In2O3 (space group Ia-3), bixbyite-type structure, in shear on (011) along [100], other stresses relaxed; r2SCAN; In-O bond length (most elongated bond of this type) under a shear strain of 17.5%: 2.525 angstrom; In-O bond length (most elongated bond of this type) under a shear strain of 21%: 2.670 angstrom; In-O bond length (most elongated bond of this type) under a shear strain of 22.8%: 2.776 angstrom; In-O bond length (most elongated bond of this type) under a shear strain of 24.5%: 2.900 angstrom; In-O bond length (most elongated bond of this type) under a shear strain of 28%: 3.216 angstrom